| compound | system | method | remark | result |
|---|---|---|---|---|
| aqueous Zr–O hydrolysis (cluster: Zr(OH)3-OZr(OH)3, model for: ZrO2, reagent: H2O, assisting species: NH3) | 1 M etchant, +3 explicit H2O, hydrolytic cleavage | LC-ωPBE-D3(BJ)/SMD//B3LYP-D4 | this method missed its lab check; the change with temperature is unreliable; rough, as its top isn't a saddle; the metal has fewer neighbors than in many solids, so may react far more easily than its film; the metal may hold too few waters; ωB97M-V's barriers on metals are below measured ones; forms with a further bridge, which can be much lower, were left out | decadic logarithm of the Eyring–Polanyi rate per bond in s⁻¹ at 80 °C with etchant at 1 mol dm⁻³ 5.7 |
| aqueous cleavage of the B-O bond of B(OH)2-OPO(OH)2 (a cluster model of borophosphosilicate glass) by acid hydrolysis with H3O⁺ | explicit solvation by 3 further H2O, 1 mol dm⁻³ etchant, by an associative mechanism | r2SCAN-D4/SMD//B3LYP-D4 | this method missed its lab check; the change with temperature is unreliable; probably too high, as the hydronium must stay beside the bond | decadic logarithm of the Eyring–Polanyi rate per bond in s⁻¹ at 80 °C with etchant at 1 mol dm⁻³ 5.5; decadic logarithm of the Eyring–Polanyi rate per bond in s⁻¹ at 160 °C with etchant at 1 mol dm⁻³ 4.8 |
| aqueous cleavage of the Si-O bond of Si((CH2)3NH2)(OH)2-OSiH3 (a cluster model of a low-k film or a silane's monolayer) by OH⁻ | explicit solvation by 3 further H2O, 1 mol dm⁻³ etchant, by an associative mechanism | PBE0-D3(BJ)/SMD//B3LYP-D4 | this method missed its lab check; the change with temperature is unreliable | decadic logarithm of the Eyring–Polanyi rate per bond in s⁻¹ at 80 °C with etchant at 1 mol dm⁻³ 1.7 |
| aqueous Hf(OH)3-OHf(OH)3 + NH3 reaction (Hf–O cleavage, HfO2 cluster model) | 3 additional explicit water molecules, 1 M etchant, pathway in which the metal first binds the incoming group | LC-ωPBE-D3(BJ)/SMD//B3LYP-D4 | this method missed its lab check; the change with temperature is unreliable; the metal has fewer neighbors than in many solids, so may react far more easily than its film; the metal may hold too few waters; ωB97M-V's barriers on metals are below measured ones; forms with a further bridge, which can be much lower, were left out | decadic logarithm of the Eyring–Polanyi rate per bond in s⁻¹ at 80 °C with etchant at 1 mol dm⁻³ 2.7 |
| Ga–As bond oxidation in Ga(OH)2(H2O)-AsH2 (GaAs cluster model) by aqueous H2O2 | additional explicit waters: none, etchant: 1 mol/L, oxidation mechanism: stepwise | ωB97M-V/C-PCM//B3LYP-D4 | this method missed its lab check; the change with temperature is unreliable; B3LYP-D4 and ωB97M-V disagree, so the saddle may be misplaced; probably too high, as this functional overestimates saddles with a long O-O bond; the metal has fewer neighbors than in many solids, so may react far more easily than its film; the metal may hold too few waters; ωB97M-V's barriers on metals are below measured ones | decadic logarithm of the Eyring–Polanyi rate per bond in s⁻¹ at 80 °C with etchant at 1 mol dm⁻³ -6.8 |
| the aqueous cleavage of the Hf-O bond of Hf(OH)3-OAl(OH)2(H2O) (a cluster model of doped or mixed HfO2) by acid hydrolysis with H3O⁺ | 3 further explicit waters, etchant at 1 mol/L, hydrolysis | r2SCAN-D4/SMD//B3LYP-D4 | this method missed its lab check; the change with temperature is unreliable; the metal has fewer neighbors than in many solids, so may react far more easily than its film; the metal may hold too few waters; ωB97M-V's barriers on metals are below measured ones; forms with a further bridge, which can be much lower, were left out | decadic logarithm of the Eyring–Polanyi rate per bond in s⁻¹ at 80 °C with etchant at 1 mol dm⁻³ 6.3; decadic logarithm of the Eyring–Polanyi rate per bond in s⁻¹ at 160 °C with etchant at 1 mol dm⁻³ 7.3 |
| the aqueous cleavage of the Ge-Si bond of Ge(OSiH3)3-SiH3 (a cluster model of SiGe under its native oxide) by OH⁻ | 3 further explicit waters, etchant at 1 mol/L, associative path | PBE0-D3(BJ)/SMD//B3LYP-D4 | this method missed its lab check; the change with temperature is unreliable; ωB97M-V's barriers for Ge and SiGe are far above those from measured etch rates | decadic logarithm of the Eyring–Polanyi rate per bond in s⁻¹ at 80 °C with etchant at 1 mol dm⁻³ -2.7 |
| the aqueous cleavage of the Si-O bond of Si(OH)3-OAl(OH)3⁻ (a cluster model of a silicate of Al) by water | 3 further explicit waters, in pure water, associative path | LC-ωPBE-D3(BJ)/SMD//B3LYP-D4 | this method missed its lab check; the change with temperature is unreliable; the metal has fewer neighbors than in many solids, so may react far more easily than its film; the metal may hold too few waters; forms with a further bridge, which can be much lower, were left out | decadic logarithm of the Eyring–Polanyi rate per bond in s⁻¹ at 80 °C in neat water -4.7; decadic logarithm of the Eyring–Polanyi rate per bond in s⁻¹ at 160 °C in neat water -3.4 |